Computed values

Calculations on Ga<sub>3</sub>AlPAs<sub>3</sub> (Pmm2) (under biaxial strain of +3% in the (001) plane) with GFN1-xTB (tight binding) yield a ΔE vs. the undeformed cell of 10.30 meV/atom and a mean in-plane normal stress in the tension-positive convention of 2.310 GPa.
Calculations on fluorite CdF<sub>2</sub> (Fm-3m) (-0.75% strain applied along the [111] axis) with PBEsol yield a ΔE vs. the undeformed cell of 0.154 meV/atom and a tension-positive uniaxial stress of -0.450 GPa.
Calculations on Zn3S2Se (I-4m2) (-1.5% biaxial strain in the (100) plane, other dimensions held) with PET-OMat-S (machine-learned potential) yield a ΔE vs. the undeformed cell of 4.708 meV/atom and a mean in-plane normal stress in the tension-positive convention of -2.454 GPa.
Calculations on Cd<sub>2</sub>Zn<sub>3</sub>Se<sub>3</sub>Te<sub>2</sub> (R3m) ((11-20) plane strained biaxially by +1%, remaining dimensions unchanged) with Stillinger-Weber (force field) yield a ΔE vs. the undeformed cell of 2.233 meV/atom and a mean in-plane normal stress in the tension-positive convention of 1.301 GPa.
Calculations on InGa<sub>2</sub>BSb<sub>3</sub>P (Cm) (under biaxial strain of +1% in the (010) plane) with PET-OMat-S (machine-learned potential) yield a ΔE vs. the undeformed cell of 1.535 meV/atom and a mean in-plane normal stress in the tension-positive convention of 0.970 GPa.
Calculations on B1 SrO (+0.5% strain applied along the [110] axis) with PBEsol yield a ΔE vs. the undeformed cell of 0.173 meV/atom and a tension-positive uniaxial stress of 0.712 GPa.
Calculations on Ba2BiTaO6 (C2/m) (+3% biaxial strain in the (100) plane, other dimensions held) with LDA yield a ΔE vs. the undeformed cell of 28.64 meV/atom and a mean in-plane normal stress in the tension-positive convention of 9.254 GPa.
Calculations on Ta<sub>4</sub>Nb<sub>4</sub>MnFe (Cmmm) (+1.6% strain applied along the [010] axis) with HSE06 (remark: doubtful) yield a ΔE vs. the undeformed cell of 3.163 meV/atom.
Calculations on ZnBiI (Cmcm) (ε = +1.6% along [001], all other strain components zero) with MACE-MPA-0+D3(BJ) (machine-learned potential) yield a ΔE vs. the undeformed cell of 1.071 meV/atom and a tension-positive uniaxial stress of 0.615 GPa.
With PBEsol, we obtain for RbGeSbBr<sub>6</sub> (P312) (+2% strain applied along the [0001] axis) a ΔE vs. the undeformed cell of 0.249 meV/atom and a tension-positive uniaxial stress of 0.108 GPa.
With SevenNet-l3i5+D3(BJ) (machine-learned potential), we obtain for RbGaH4 (F-43m) (+1% biaxial strain in the (111) plane) a ΔE vs. the undeformed cell of 0.264 meV/atom and a mean in-plane normal stress in the tension-positive convention of 0.243 GPa.
Calculations on GaBP<sub>2</sub> (P-4m2) (+1% strain applied along the [001] axis) with WC yield a ΔE vs. the undeformed cell of 0.911 meV/atom and a tension-positive uniaxial stress of 1.880 GPa.